At the HSE06 level, a calcium–niobium defect pair (CaHf–NbHf) in m-HfO2 (charge 0, spin 1/2, about C1 symmetry, nucleus: Hf with 7 O at 2.04 to 2.20 Å, 2.09 Å from the atom with the most spin) (remark: this charge is never the stable one; the isotropic part lacks core polarization) shows a principal component of A(¹⁷⁷Hf) with the smallest absolute value of -20.2 MHz, a principal component of A(¹⁷⁷Hf) with the second-largest magnitude of -21.6 MHz and a ¹⁷⁷Hf HFC principal value Aii (greatest in magnitude) of -23.3 MHz.